compound & space group & system & theory & remark & result \\
\hline
alpha-neodymium metaborate & - & (0 1 0) facet, 8.0 Å thick film & DFT (PBEsol) & - & work function Φ 5.9 eV \\
InGa2As2Sb & No. 8 & (0 1 0) facet, 10.5 Å thick film & WC & - & IP 4.7 eV \\
Tl2LiAgIBrCl2 & No. 25 & - & DFT (PBEsol) & doubtful: the cell and its end members may not have kept one structure & mixing enthalpy with respect to Pmm2 Tl2LiAgBr2Cl2 and Pmm2 Tl2LiAgI2Cl2 -3.898 meV per atom \\
Ca2PtSi & No. 160 & neutral Ca vacancy defect (site 1 of 2), supercell of 28 atoms & DFT (r2SCAN) & - & mean density of states in a window of roughly ±0.4 eV centred on EF 0.618 states/eV per atom \\
PbBiO2F & No. 11 & - & hybrid DFT (HSE06) & - & minimum interatomic distance 2.264 Å \\
ordered Hf0.5Zr0.5SnSe4 & No. 156 & substitutional Sb impurity at the Se site (site 7 of 8), substituted fraction x = 1/32 & r²SCAN+D3(BJ) & - & substitution energy E_sub 2.8 eV \\
V5Mo4 & I4/mmm & - & MACE-MPA-0 (machine-learned potential) & - & formation energy per atom -0.1 eV atom⁻¹ \\
NbGe2 & P3212 & Mn substituting for Nb, 1 in 9 & optB86b-vdW & - & mean density of states in a window of roughly ±0.4 eV centred on EF 0.391 states/eV per atom; degree of spin polarisation around EF 0.37 %; maximum local spin moment 2.052 μB \\